Calculated properties

orthorhombic ordered PbZr$_{0.5}$Ti$_{0.5}$O$_3$ in Amm2 by DFT-LDA => harmonic average of the effective mass of holes over crystal directions 0.562 mₑ
cubic Rb$_4$SeS$_4$ in P-43m by DFT (PBE) (remark: doubtful) => harmonic average of the effective mass of holes over crystal directions 6.748 mₑ
monoclinic ordered Sn$_{0.5}$Si$_{0.5}$O$_2$ in P2$_1$, (001) plane strained biaxially by +1% by DFT (PBE) (remark: doubtful) => harmonic average of the effective mass of holes over crystal directions 4.322 mₑ
orthorhombic ordered CsTlBr$_{1.5}$Cl$_{1.5}$ in Fmm2, under uniaxial strain of +0.8% in the [010] direction by DFT (PBEsol) => harmonic average of the effective mass of holes over crystal directions 0.490 mₑ, strain energy per atom 0.187 meV/atom, σ$_{uniaxial}$ (tensile > 0) 0.260 GPa
hexagonal ordered In$_{0.5}$Ga$_{0.5}$S in P-6m2 by PBE+D3(BJ) => harmonic average of the effective mass of holes over crystal directions 0.358 mₑ, Voigt–Reuss–Hill shear modulus 18.94 GPa, Young's modulus (Voigt–Reuss–Hill average) 47.48 GPa, stiffness matrix element C11 89.64 GPa, stiffness matrix element C12 26.90 GPa
monoclinic ordered Hf$_{0.5}$Zr$_{0.5}$O$_2$ in Pc, (001) plane strained biaxially by -0.5% by r2SCAN meta-GGA => harmonic average of the effective mass of holes over crystal directions 1.930 mₑ, strain energy per atom 0.945 meV/atom, average in-plane stress (tensile positive) -2.400 GPa
double perovskite dicesium sodium yttrium hexachloride by r2SCAN meta-GGA (remark: doubtful) => harmonic average of the effective mass of holes over crystal directions 1.808 mₑ
tetragonal CsCdIBr$_2$ in P4/mmm by DFT (PBE) (remark: doubtful: the gap is so narrow that the bands may be inverted) => harmonic average of the effective mass of holes over crystal directions 1.108 mₑ
PbSnS2, sheet, -0.75% biaxial strain in its plane by RPBE => harmonic average of the effective mass of holes over crystal directions 0.304 mₑ
tetragonal Na$_3$V$_6$N$_{11}$ in P4bm by r2SCAN+D3(BJ) => harmonic average of the effective mass of holes over crystal directions 1.628 mₑ
cubic AlScO$_3$ in Pm-3m by r2SCAN meta-GGA => harmonic average of the effective mass of holes over crystal directions 0.660 mₑ
orthorhombic Hf$_2$ZrGeO$_8$ in Pmm2 by DFT (PBE) => harmonic average of the effective mass of holes over crystal directions 1.391 mₑ
HfSnS4 in P-3m1, +1.6% uniaxial strain along [11-20] by r2SCAN meta-GGA => harmonic average of the effective mass of holes over crystal directions 0.909 mₑ
orthorhombic yttrium orthochromite, (100) plane strained biaxially by -2% by r2SCAN meta-GGA (remark: not the ground state) => harmonic average of the effective mass of holes over crystal directions 2.627 mₑ, highest spin magnetic moment among all atomic sites 2.813 μ_B, strain energy per atom 9.816 meV/atom, average in-plane stress (tensile positive) -7.087 GPa [observed: unstrained YCrO3 (Pnma): ordered moment 2.96 μB (for Cr, 4.2 K)]
orthorhombic CdZn$_2$Te$_3$ in C222$_1$, (100) plane strained biaxially by +1.5% by GLLB-SC => harmonic average of the effective mass of holes over crystal directions 0.223 mₑ
trigonal carborundum in P3m1, (10-10) plane strained biaxially by -3% by GFN1-xTB (tight binding) => harmonic average of the effective mass of holes over crystal directions 0.828 mₑ, strain energy per atom 30.09 meV/atom, average in-plane stress (tensile positive) -14.69 GPa [observed: unstrained SiC (α, hexagonal, P63mc): hole mass 1 m_e]
Ga2ScAlO6 in P1, +0.5% biaxial strain in the (100) plane by DFT-LDA => harmonic average of the effective mass of holes over crystal directions 3.266 mₑ
ZnSn5O6 in P4mm by AM05 => harmonic average of the effective mass of holes over crystal directions 1.315 mₑ
triclinic Sn$_3$SeO$_6$ in P-1 by rev-vdW-DF2 (remark: doubtful) => harmonic average of the effective mass of holes over crystal directions 2.454 mₑ
cubic ZrO2 in Fm-3m by AM05 => harmonic average of the effective mass of holes over crystal directions 0.700 mₑ
Ba2AlTaO6 in P4/mmm by DFT (PBE) (remark: doubtful) => harmonic average of the effective mass of holes over crystal directions 1.382 mₑ
trigonal W$_2$MoS$_4$Se$_2$ in P3m1, under uniaxial strain of +1% in the [0001] direction by PBE+D3(BJ) => harmonic average of the effective mass of holes over crystal directions 0.774 mₑ, strain energy per atom 0.226 meV/atom, σ$_{uniaxial}$ (tensile > 0) 0.540 GPa
hexagonal SrIn$_2$P$_2$ in P6$_3$/mmc, under uniaxial strain of +1.5% in the [0001] direction by DFT (PBE) => harmonic average of the effective mass of holes over crystal directions 0.106 mₑ
monoclinic ordered W$_{0.25}$Mo$_{0.75}$S$_{0.75}$Te$_{1.25}$ in Pm, (001) plane strained biaxially by +1.6% by DFT (PBE) => harmonic average of the effective mass of holes over crystal directions 1.430 mₑ
tetragonal YSc$_2$GaN$_4$ in I-4m2 by DFT (PBEsol) => harmonic average of the effective mass of holes over crystal directions 0.293 mₑ
rhombohedral Pb$_4$ZrO$_6$ in R-3c by r2SCAN meta-GGA => harmonic average of the effective mass of holes over crystal directions 0.850 mₑ
tetragonal Li$_2$TaAsO$_6$ in P4/m by BLYP+U (remark: doubtful) => harmonic average of the effective mass of holes over crystal directions 1.962 mₑ
tetragonal CaGeSn$_2$O$_6$ in P4/mmm by MS2 (remark: doubtful) => harmonic average of the effective mass of holes over crystal directions 1.159 mₑ
Ge2PBr, sheet, -1.2% uniaxial strain along a shortest lattice vector by DFT-LDA => harmonic average of the effective mass of holes over crystal directions 0.463 mₑ
cadmium(II) iodide, nanosheet by GLLB-SC => harmonic average of the effective mass of holes over crystal directions 0.716 mₑ
cubic rubidium fluosilicate in Fm-3m by DFT (PBEsol) (remark: doubtful) => harmonic average of the effective mass of holes over crystal directions 8.389 mₑ
monoclinic ordered Sc$_{0.5}$In$_{0.5}$N in Cm by DFT (PBE) => harmonic average of the effective mass of holes over crystal directions 0.548 mₑ